Calculated properties

Ni$_{4}$Ti$_{3}$Ge$_{4}$ in No. 71, at 9 GPa
functional: SCAN+rVV10
calculated band gap: 0.0 eV

Ta$_{3}$N$_{5}$ in No. 63
functional: DFT-HSE06
calculated band gap: 2.2 eV

MgZnSiAl2 in I4mm
functional: DFT-HSE06
calculated band gap: 0.0 eV

C2H6Hg in P21/c, +1.12% shear strain between [001] and [010]
functional: r2SCAN+D3(BJ)
calculated band gap: 4.4 eV

In$_{3}$HgSr in No. 107
functional: HSEsol
calculated band gap: 0.0 eV

Sn$_{2}$Pt$_{2}$Mg$_{3}$ in No. 166
functional: DFT-HSE06
calculated band gap: 0.0 eV

MgK$_{2}$Cl$_{2}$I$_{2}$ in No. 139
functional: MN12-SX
calculated band gap: 4.8 eV

Ni$_{5}$Y$_{2}$Si$_{2}$ in No. 123
functional: vdW-DF-cx
calculated band gap: 0.0 eV

A15 V$_{3}$Ge in No. 223
functional: HSE12
calculated band gap: 0.0 eV
measured: band gap = 0 eV (A15, a metal, no gap)

hexagonal Pu$_{2}$O$_{3}$
functional: DFT-HSE06
remark: doubtful
calculated band gap: 0.0 eV

Pt$_{6}$ReCr in No. 123
functional: LDA (VWN)
calculated band gap: 0.0 eV

Pd$_{2}$SmLiP$_{2}$ in No. 164, -2.4% [1$\bar{1}$00] uniaxial strain
functional: PBEsol+SOC
calculated band gap: 0.0 eV

Pb4Ge7C5 in Pm, at 10 GPa
functional: DFT-HSE06
calculated band gap: 0.0 eV

Ga$_{4}$BaO$_{7}$ in No. 31
functional: DFT-HSE06
calculated band gap: 4.6 eV

C4H8N3O4P in P1
functional: DFT-r2SCAN
calculated band gap: 3.8 eV

AlPtSr$_{2}$ in No. 160, +2.4% biaxial (0001) strain at constant perpendicular cell length
functional: DFT-r2SCAN
calculated band gap: 0.0 eV